W on the Ga site in beta-gallium sesquioxide (charge 0, spin 3/2, on the Ga site with 6 O at a mean 2.00 Å, about Cs symmetry, nucleus: O with 2 Ga at 1.82 Å and 1 W at 2.07 Å, 2.07 Å from the atom with the most spin) was studied in HSE06, where its ¹⁷O A_iso equals 1.49 MHz, its ¹⁷O dipolar hyperfine coupling T (A∥ = a_iso + 2T) equals -1.86 MHz, its ¹⁷O quadrupole coupling constant equals 6.17 MHz, its quadrupolar asymmetry parameter ηQ equals 0.27, its Voronoi spin population of the atom equals 0.112 electrons and its atomic s spin population ρs (PAW sphere) equals -0.001 electrons. polar Pca2₁ Hf0.5Zr0.5O2 containing Lu on 6.25% of cation sites together with compensating O-site vacancies on 1.56% of O sites (film orientation (111), 0% biaxial strain, single quasi-random Hf15Zr15Lu2O63 supercell, lowest unconstrained path located for switching 32 formula units) was studied in LDA (remark: not checked against measurements; its saddle is one of uniform reversal), where its polarization reversal barrier equals 36.8 meV per formula unit. Within r2SCAN with HSE06 band edges, K on Si's site in ZrSiO4 (space group I41/amd) (in the growth that favours it most, with chemical potentials relative to the elements of -2.85 eV for K and -7.11 eV for Si) (remark: not converged with the cell's size; not checked against measurements) is found to have a defect formation energy E^f for a mid-gap Fermi level of 6.73 eV. Within BEEF-vdW on rev-vdW-DF2 geometries, an ordered monolayer of the thiol C6HF5S (R-SH → RS* + ½ H2, R = pentafluorophenyl) on Mo(110) (clean surface) (remark: this kind of calculation missed its lab check; at one density or more, a packing with broken molecules is lower, so the layer may not last) is found to have a surface coverage that minimizes the energy per molecule (out of 2.86, 3.58 and 4.09) of 3.58 molecules/nm². The reaction Zn* + 2 F* + CF3COOH(g) → Zn vacancy + ZnF(CF3COO)(g) + HF(g) at a top Zn atom (originally bonded to 5 F) on ZnF2 (110) surface (cell area 1.65 nm²) was studied in HSE06-D3(BJ)//r2SCAN+rVV10 (remark: r2SCAN+rVV10 missed its lab check on which materials etch), where its overall reaction energy per removed atom equals 3.45 eV. (0001)-oriented wurtzite Al0.86B0.14N between short-circuited nitrogen-terminated VN(111) electrodes (8-cation-layer film, minority cations ordered in zigzag chains, rocksalt VN electrodes strained to the film lattice, monodomain) was studied in PBEsol on r2SCAN+rVV10 geometries (remark: not checked against measurements; an electrode reconstructed; an interface reacted; sensitive to spin), where its out-of-plane electric field E_film (negative if opposed to the polarization P) equals -1.1 MV/cm. Within r²SCAN, a Zn atom (with a share of the trapped electrons; neighbours O at 1.92, 1.97 and 1.97 Å; nearest metal In at 2.80 Å; 4.25 Å from the defect) at interstitial H (charge -1; as a hydroxyl; nearest metals Zn at 2.5 Å, In at 2.7 Å, Zn at 2.7 Å, Zn at 2.8 Å and In at 3.1 Å) in amorphous mixed oxide of indium, gallium and zinc in the atomic proportions 2:1:3 (remark: not checked against measurements; a learned potential made the glass; metals trap two of the electrons, and in HSE06 such forms are almost never as stable as charge +1; includes a lasting rearrangement of the glass; without the cell's charged background, about 0.2 eV higher per unit of positive charge; with the core hole its sign may differ) is found to have an initial-state zinc 1s core-electron binding energy minus its mean value in the film without defects of 0.74 eV and a Zn 1s binding energy shift without final-state effects, relative to the same atom in the absence of the defect of 0.48 eV. Within DD-PBE0 on HSE06 geometries, the complex formed by Si on the Al site and Mg on the Al site in theta-aluminum(III) oxide (charge +1, spin 1/2, on the Al site with 4 O at a mean 1.77 Å and the Al site with 6 O at a mean 1.93 Å, about C1 symmetry, nucleus: Si with 4 O at 1.62 to 1.67 Å, part of the defect, 4.38 Å from the atom with the most spin) (remark: HSE06, which gave the structure, may spread the hole too far) is found to have a Voronoi spin population of the atom of 0.000 electrons. Within CCSD(T)//ωB97X-D3(BJ), the gas-phase dissociation GeMe3(NHMe) → GeMe3 + NHMe (remark: not checked against measurements) is found to have a bond dissociation energy at 0 K of 3.58 eV. Within HSE06 on r2SCAN+rVV10 geometries, ML GeSe (structure type: SnS) (-4% in-plane biaxial strain, relaxed starting from a polar phase) (remark: not checked against measurements; another form is lower than the polar one) is found to have a 2D in-plane polarization Pin of 510 pC/m and a metal-ion effective charge averaged over its polar off-centering of 5.5 e. Within r2SCAN molecular dynamics, the recoil ejection of HfCl2 from the surface of initially bare monoclinic HfO2(-111), then modified (O replaced by 2 Cl: 0.8 per nm²) (kick along the outward normal to the group HfCl2 as a whole with ligands that it shared with its neighbours, which has 5 Hf-O and 3 Cl-Hf bonds to the surface and whose Hf lies 1.77 Å below the highest atom, 1.31 nm² cell at 0 K) (remark: not checked against measurements) is found to have an estimated kinetic energy of outward center-of-mass motion of escaped HfCl2O for a recoil of 18.04 eV of 0.55 eV, an estimated kinetic energy of outward center-of-mass motion of escaped HfCl2O for a recoil of 20.07 eV of 2.14 eV and an estimated kinetic energy of outward center-of-mass motion of escaped HfCl2O for a recoil of 27.81 eV of 8.29 eV. Within HSE06-D3(BJ)//r2SCAN+rVV10, the reaction Sn* + 4 F* + 4 Zn(C2H5)2(g) → Sn vacancy + Sn(C2H5)4(g) + 4 ZnF(C2H5)(g) at a top Sn atom (originally bonded to 5 O and 1 F) on fluorinated rutile SnO2(110), with 9.3 F per nm² (1.29 nm² cell) (remark: r2SCAN+rVV10 missed its lab check on which materials etch; sensitive to the slab's thickness) is found to have an overall reaction energy per removed atom of 3.75 eV. Be on Al's site next to Be on Al's site in zinc-blende AlAs (space group F-43m) (in its lowest form at each charge) was studied in HSE06 (remark: not checked against measurements), where its ε(0/-1) − E_VBM at ΔV/V = -1.5% (hydrostatic) equals 0.270 eV, its ε(0/-1) − E_VBM at ΔV/V = +1.5% (hydrostatic) equals 0.374 eV, its Ev-referenced 0/-1 charge-state transition energy at -2% biaxial strain in the (001) plane, most favourable orientation equals 0.312 eV, its thermodynamic transition level (0/-1) relative to the valence band maximum, uniaxial stress along [110] giving -1% strain, energetically preferred orientation equals 0.297 eV and its thermodynamic transition level (0/-1) relative to the valence band maximum, uniaxial stress along [110] giving +1% strain, energetically preferred orientation equals 0.358 eV. Vacancy-assisted Cu migration in Ni2Si (dinickel silicide) (space group Pnma) (Ni-site species + V_Ni pair, cell setting with b < a < c) was studied in optB86b-vdW on r2SCAN geometries (remark: not checked against measurements), where its Eb(solute–vacancy), with Eb > 0 for attraction equals 0.08 eV. interstitial O near the a-SiO2/a-InGaZnO4 interface in structure model 2 (at a depth of 1.1 Å in amorphous SiO2 from interface 2, bonded to 1 In + 1 O for q = +1 and to 3 In for q = -2) was studied in TASK (remark: one site in one model; the glass itself may hold the carrier; the defect moves or rebonds away from this site; its depth differs with its charge; the same calculation in HSE06 missed its lab check), where its +1/0 trap level above the valence band edge of amorphous InGaZnO4 equals 0.30 eV. Within DD-r2SCAN, Mg on Ga's site next to Mg on Ga's site in wurtzite GaN (space group P63mc) (in its lowest form at each charge) (remark: not checked against measurements) is found to have a relaxation volume in charge state -1 with the Fermi level at the valence band maximum of 6.8 Å^3, an Ω_rel for q = -1 with EF at the conduction-band minimum of 0.8 Å^3, a strain derivative of the defect formation energy, dE_f/dε, for biaxial tension in the (001) plane, q = -1, EF at the VBM of -165 meV/%, a lowest slope of formation energy vs. tensile strain among defect orientations, uniaxial stress along [100], charge -1, Fermi level at the valence band maximum of -59 meV/% and a max ∂E_form/∂ε for [100] uniaxial stress, tension positive, maximum taken over orientations, charge state q = -1, εF = VBM of -53 meV/%.